Simulation summary

Q: What does r2SCAN+rVV10 with HSE06 band edges give for cubic Mg2Sn (110)/cubic GaAs (110)?
A: The Ev(Mg2Sn) - Ev(GaAs) is 0.382 eV and the Ec(Mg2Sn) - Ec(GaAs) is -0.883 eV.